Q: What does DFT-r2SCAN give for CaPd(CO3)2 (space group No. 148)?
A: The vibrational free energy F_vib at T = 50 K is 101 meV per atom, the vibrational free energy F_vib at T = 100 K is 99 meV per atom, the vibrational free energy F_vib at T = 200 K is 91 meV per atom, the vibrational free energy F_vib at T = 298 K is 76 meV per atom, the vibrational free energy F_vib at T = 600 K is 0.0 meV per atom and the vibrational free energy F_vib at T = 1000 K is -151 meV per atom.

Task: estimate the DFT-r2SCAN result for Na3LiWO5 (space group P-1).
Answer: vibrational free energy F_vib at T = 50 K 64 meV per atom, vibrational free energy F_vib at T = 100 K 62 meV per atom, vibrational free energy F_vib at T = 200 K 53 meV per atom, vibrational free energy F_vib at T = 298 K 37 meV per atom, vibrational free energy F_vib at T = 600 K -50 meV per atom and vibrational free energy F_vib at T = 1000 K -221 meV per atom

Task: estimate the DFT-r2SCAN result for Ga2SiS (space group No. 122).
Answer: vibrational free energy F_vib at T = 50 K 41 meV per atom, vibrational free energy F_vib at T = 100 K 38 meV per atom, vibrational free energy F_vib at T = 200 K 23 meV per atom, vibrational free energy F_vib at T = 298 K -2 meV per atom, vibrational free energy F_vib at T = 600 K -120 meV per atom and vibrational free energy F_vib at T = 1000 K -334 meV per atom

Q: What does r2SCAN+U give for vanadyl molybdate (space group No. 8)?
A: The vibrational free energy F_vib at T = 50 K is 75 meV per atom, the vibrational free energy F_vib at T = 100 K is 74 meV per atom, the vibrational free energy F_vib at T = 200 K is 66 meV per atom, the vibrational free energy F_vib at T = 298 K is 51 meV per atom, the vibrational free energy F_vib at T = 600 K is -29 meV per atom and the vibrational free energy F_vib at T = 1000 K is -189 meV per atom.

Q: What does DFT-r2SCAN give for MgCdSi2As4 (space group I-4)?
A: The vibrational free energy F_vib at T = 50 K is 39 meV per atom, the vibrational free energy F_vib at T = 100 K is 35 meV per atom, the vibrational free energy F_vib at T = 200 K is 18 meV per atom, the vibrational free energy F_vib at T = 298 K is -9 meV per atom, the vibrational free energy F_vib at T = 600 K is -133 meV per atom and the vibrational free energy F_vib at T = 1000 K is -357 meV per atom.

Q: What does r2SCAN+rVV10 give for KBa4Bi3O (space group I4/mcm)?
A: The vibrational free energy F_vib at T = 50 K is 17 meV per atom, the vibrational free energy F_vib at T = 100 K is 8 meV per atom, the vibrational free energy F_vib at T = 200 K is -25 meV per atom, the vibrational free energy F_vib at T = 298 K is -70 meV per atom, the vibrational free energy F_vib at T = 600 K is -250 meV per atom and the vibrational free energy F_vib at T = 1000 K is -550 meV per atom.

Task: estimate the DFT-r2SCAN result for Sr5CaO6 (space group No. 12).
Answer: vibrational free energy F_vib at T = 50 K 43 meV per atom, vibrational free energy F_vib at T = 100 K 41 meV per atom, vibrational free energy F_vib at T = 200 K 28 meV per atom, vibrational free energy F_vib at T = 298 K 5 meV per atom, vibrational free energy F_vib at T = 600 K -105 meV per atom and vibrational free energy F_vib at T = 1000 K -310 meV per atom

Task: estimate the DFT-r2SCAN result for MgMnVS4 (space group No. 44).
Answer: vibrational free energy F_vib at T = 50 K 42 meV per atom, vibrational free energy F_vib at T = 100 K 40 meV per atom, vibrational free energy F_vib at T = 200 K 26 meV per atom, vibrational free energy F_vib at T = 298 K 3 meV per atom, vibrational free energy F_vib at T = 600 K -108 meV per atom and vibrational free energy F_vib at T = 1000 K -315 meV per atom

Q: What does r2SCAN+rVV10 give for C16H18Cs2N4O12V2 (space group No. 2)?
A: The vibrational free energy F_vib at T = 50 K is 182 meV per atom, the vibrational free energy F_vib at T = 100 K is 180 meV per atom, the vibrational free energy F_vib at T = 200 K is 173 meV per atom, the vibrational free energy F_vib at T = 298 K is 162 meV per atom, the vibrational free energy F_vib at T = 600 K is 104 meV per atom and the vibrational free energy F_vib at T = 1000 K is -13 meV per atom.

Task: estimate the r2SCAN+U result for BaNi(SO4)2 (space group C2/m).
Answer: vibrational free energy F_vib at T = 50 K 89 meV per atom, vibrational free energy F_vib at T = 100 K 87 meV per atom, vibrational free energy F_vib at T = 200 K 77 meV per atom, vibrational free energy F_vib at T = 298 K 60 meV per atom, vibrational free energy F_vib at T = 600 K -22 meV per atom and vibrational free energy F_vib at T = 1000 K -183 meV per atom

Q: What does DFT-r2SCAN give for SrAuIn (space group No. 62)?
A: The vibrational free energy F_vib at T = 50 K is 15 meV per atom, the vibrational free energy F_vib at T = 100 K is 7 meV per atom, the vibrational free energy F_vib at T = 200 K is -25 meV per atom, the vibrational free energy F_vib at T = 298 K is -70 meV per atom, the vibrational free energy F_vib at T = 600 K is -249 meV per atom and the vibrational free energy F_vib at T = 1000 K is -548 meV per atom.

Q: What does r2SCAN+U give for SrMn2F6 (space group P-31m)?
A: The vibrational free energy F_vib at T = 50 K is 42 meV per atom, the vibrational free energy F_vib at T = 100 K is 39 meV per atom, the vibrational free energy F_vib at T = 200 K is 24 meV per atom, the vibrational free energy F_vib at T = 298 K is -1 meV per atom, the vibrational free energy F_vib at T = 600 K is -117 meV per atom and the vibrational free energy F_vib at T = 1000 K is -329 meV per atom.

Task: estimate the DFT-r2SCAN result for Ag2FeGeSe4 (space group No. 31).
Answer: vibrational free energy F_vib at T = 50 K 24 meV per atom, vibrational free energy F_vib at T = 100 K 17 meV per atom, vibrational free energy F_vib at T = 200 K -9 meV per atom, vibrational free energy F_vib at T = 298 K -47 meV per atom, vibrational free energy F_vib at T = 600 K -206 meV per atom and vibrational free energy F_vib at T = 1000 K -476 meV per atom

Q: What does r2SCAN+U+rVV10 give for Mn(H2SO4)2(HSO4)2 (space group No. 14)?
A: The vibrational free energy F_vib at T = 50 K is 142 meV per atom, the vibrational free energy F_vib at T = 100 K is 140 meV per atom, the vibrational free energy F_vib at T = 200 K is 131 meV per atom, the vibrational free energy F_vib at T = 298 K is 118 meV per atom, the vibrational free energy F_vib at T = 600 K is 51 meV per atom and the vibrational free energy F_vib at T = 1000 K is -82 meV per atom.

Task: estimate the r2SCAN+rVV10 result for CdZnSe2 (space group P-4m2).
Answer: vibrational free energy F_vib at T = 50 K 25 meV per atom, vibrational free energy F_vib at T = 100 K 19 meV per atom, vibrational free energy F_vib at T = 200 K -6 meV per atom, vibrational free energy F_vib at T = 298 K -42 meV per atom, vibrational free energy F_vib at T = 600 K -195 meV per atom and vibrational free energy F_vib at T = 1000 K -458 meV per atom

Task: estimate the DFT-r2SCAN result for orthopyroxene magnesium metagermanate.
Answer: vibrational free energy F_vib at T = 50 K 77 meV per atom, vibrational free energy F_vib at T = 100 K 77 meV per atom, vibrational free energy F_vib at T = 200 K 70 meV per atom, vibrational free energy F_vib at T = 298 K 57 meV per atom, vibrational free energy F_vib at T = 600 K -18 meV per atom and vibrational free energy F_vib at T = 1000 K -171 meV per atom

Task: estimate the DFT-r2SCAN result for ScRuP (space group P-62m).
Answer: vibrational free energy F_vib at T = 50 K 44 meV per atom, vibrational free energy F_vib at T = 100 K 41 meV per atom, vibrational free energy F_vib at T = 200 K 29 meV per atom, vibrational free energy F_vib at T = 298 K 6 meV per atom, vibrational free energy F_vib at T = 600 K -103 meV per atom and vibrational free energy F_vib at T = 1000 K -306 meV per atom

Task: estimate the DFT-r2SCAN result for Sr2Te3O8 (space group No. 15).
Answer: vibrational free energy F_vib at T = 50 K 56 meV per atom, vibrational free energy F_vib at T = 100 K 53 meV per atom, vibrational free energy F_vib at T = 200 K 37 meV per atom, vibrational free energy F_vib at T = 298 K 13 meV per atom, vibrational free energy F_vib at T = 600 K -99 meV per atom and vibrational free energy F_vib at T = 1000 K -303 meV per atom

Q: What does DFT-r2SCAN give for Ta4CoP (space group No. 124)?
A: The vibrational free energy F_vib at T = 50 K is 33 meV per atom, the vibrational free energy F_vib at T = 100 K is 30 meV per atom, the vibrational free energy F_vib at T = 200 K is 12 meV per atom, the vibrational free energy F_vib at T = 298 K is -16 meV per atom, the vibrational free energy F_vib at T = 600 K is -145 meV per atom and the vibrational free energy F_vib at T = 1000 K is -375 meV per atom.

Task: estimate the r2SCAN+U result for BaCo4InO7 (space group No. 1).
Answer: vibrational free energy F_vib at T = 50 K 56 meV per atom, vibrational free energy F_vib at T = 100 K 53 meV per atom, vibrational free energy F_vib at T = 200 K 40 meV per atom, vibrational free energy F_vib at T = 298 K 19 meV per atom, vibrational free energy F_vib at T = 600 K -84 meV per atom and vibrational free energy F_vib at T = 1000 K -277 meV per atom

Q: What does r2SCAN+U give for ScMoO4 (space group No. 60)?
A: The vibrational free energy F_vib at T = 50 K is 69 meV per atom, the vibrational free energy F_vib at T = 100 K is 68 meV per atom, the vibrational free energy F_vib at T = 200 K is 61 meV per atom, the vibrational free energy F_vib at T = 298 K is 47 meV per atom, the vibrational free energy F_vib at T = 600 K is -33 meV per atom and the vibrational free energy F_vib at T = 1000 K is -194 meV per atom.

Task: estimate the DFT-r2SCAN result for Al2GeO5 (space group Cmcm).
Answer: vibrational free energy F_vib at T = 50 K 86 meV per atom, vibrational free energy F_vib at T = 100 K 86 meV per atom, vibrational free energy F_vib at T = 200 K 81 meV per atom, vibrational free energy F_vib at T = 298 K 70 meV per atom, vibrational free energy F_vib at T = 600 K 6 meV per atom and vibrational free energy F_vib at T = 1000 K -133 meV per atom

Q: What does DFT-r2SCAN give for BaRhTeO6 (space group No. 149)?
A: The vibrational free energy F_vib at T = 50 K is 67 meV per atom, the vibrational free energy F_vib at T = 100 K is 65 meV per atom, the vibrational free energy F_vib at T = 200 K is 55 meV per atom, the vibrational free energy F_vib at T = 298 K is 37 meV per atom, the vibrational free energy F_vib at T = 600 K is -52 meV per atom and the vibrational free energy F_vib at T = 1000 K is -226 meV per atom.

Task: estimate the r2SCAN+rVV10 result for Bi2TeS2 (space group No. 160).
Answer: vibrational free energy F_vib at T = 50 K 21 meV per atom, vibrational free energy F_vib at T = 100 K 14 meV per atom, vibrational free energy F_vib at T = 200 K -14 meV per atom, vibrational free energy F_vib at T = 298 K -53 meV per atom, vibrational free energy F_vib at T = 600 K -218 meV per atom and vibrational free energy F_vib at T = 1000 K -496 meV per atom

Q: What does r2SCAN+U give for YFeW2O8 (space group No. 2)?
A: The vibrational free energy F_vib at T = 50 K is 68 meV per atom, the vibrational free energy F_vib at T = 100 K is 66 meV per atom, the vibrational free energy F_vib at T = 200 K is 56 meV per atom, the vibrational free energy F_vib at T = 298 K is 39 meV per atom, the vibrational free energy F_vib at T = 600 K is -49 meV per atom and the vibrational free energy F_vib at T = 1000 K is -221 meV per atom.

Q: What does DFT-r2SCAN give for copper zinc silicon selenide (space group No. 82)?
A: The vibrational free energy F_vib at T = 50 K is 31 meV per atom, the vibrational free energy F_vib at T = 100 K is 27 meV per atom, the vibrational free energy F_vib at T = 200 K is 7 meV per atom, the vibrational free energy F_vib at T = 298 K is -25 meV per atom, the vibrational free energy F_vib at T = 600 K is -162 meV per atom and the vibrational free energy F_vib at T = 1000 K is -404 meV per atom.

Q: What does DFT-r2SCAN give for CaMgAg (space group Pnma)?
A: The vibrational free energy F_vib at T = 50 K is 24 meV per atom, the vibrational free energy F_vib at T = 100 K is 19 meV per atom, the vibrational free energy F_vib at T = 200 K is -4 meV per atom, the vibrational free energy F_vib at T = 298 K is -39 meV per atom, the vibrational free energy F_vib at T = 600 K is -188 meV per atom and the vibrational free energy F_vib at T = 1000 K is -447 meV per atom.

Q: What does DFT-r2SCAN give for NaCuC2 (space group No. 123)?
A: The vibrational free energy F_vib at T = 50 K is 74 meV per atom, the vibrational free energy F_vib at T = 100 K is 70 meV per atom, the vibrational free energy F_vib at T = 200 K is 56 meV per atom, the vibrational free energy F_vib at T = 298 K is 32 meV per atom, the vibrational free energy F_vib at T = 600 K is -75 meV per atom and the vibrational free energy F_vib at T = 1000 K is -271 meV per atom.

Q: What does r2SCAN+U give for NiCoFeO4 (space group No. 74)?
A: The vibrational free energy F_vib at T = 50 K is 73 meV per atom, the vibrational free energy F_vib at T = 100 K is 73 meV per atom, the vibrational free energy F_vib at T = 200 K is 67 meV per atom, the vibrational free energy F_vib at T = 298 K is 54 meV per atom, the vibrational free energy F_vib at T = 600 K is -19 meV per atom and the vibrational free energy F_vib at T = 1000 K is -170 meV per atom.

Task: estimate the r2SCAN+rVV10 result for cadmium(II) sulfide (space group No. 186).
Answer: vibrational free energy F_vib at T = 50 K 31 meV per atom, vibrational free energy F_vib at T = 100 K 26 meV per atom, vibrational free energy F_vib at T = 200 K 3 meV per atom, vibrational free energy F_vib at T = 298 K -29 meV per atom, vibrational free energy F_vib at T = 600 K -172 meV per atom and vibrational free energy F_vib at T = 1000 K -420 meV per atom

Q: What does r2SCAN+U give for Sr4CrMoO8 (space group No. 12)?
A: The vibrational free energy F_vib at T = 50 K is 57 meV per atom, the vibrational free energy F_vib at T = 100 K is 55 meV per atom, the vibrational free energy F_vib at T = 200 K is 44 meV per atom, the vibrational free energy F_vib at T = 298 K is 25 meV per atom, the vibrational free energy F_vib at T = 600 K is -73 meV per atom and the vibrational free energy F_vib at T = 1000 K is -259 meV per atom.

Task: estimate the DFT-r2SCAN result for BaB2S4 (space group No. 9).
Answer: vibrational free energy F_vib at T = 50 K 64 meV per atom, vibrational free energy F_vib at T = 100 K 60 meV per atom, vibrational free energy F_vib at T = 200 K 47 meV per atom, vibrational free energy F_vib at T = 298 K 25 meV per atom, vibrational free energy F_vib at T = 600 K -78 meV per atom and vibrational free energy F_vib at T = 1000 K -269 meV per atom